{"formula": "K2YO6Br", "sg": "Fm-3m", "xc": "HSE", "theoretical energy gap [eV]": 2.42}
{"formula": "La4AsPBr4", "sg": "C2/m", "xc": "r²SCAN+SOC", "theoretical energy gap [eV]": 0.00}
{"formula": "TaMoW2", "sg": "Fm-3m", "xc": "optB88-vdW", "theoretical energy gap [eV]": 0.00}
{"formula": "Cd7HgTe8", "sg": "P3m1", "xc": "TM", "theoretical energy gap [eV]": 0.59}